We ran DFT-r2SCAN on C49 hafnium disilicide and found that its electronic DOS in a window of about ±0.2 eV centered on the Fermi energy is 0.222 states/eV per atom.